Task: estimate the LDA result for Cu3TaSeS3 (space group R3m) (remark: doubtful: it includes the strain energy of another functional's geometry).
Answer: enthalpy of mixing ΔH_mix from the P-43m end members Cu3TaSe4 and Cu3TaS4 -4.791 meV atom⁻¹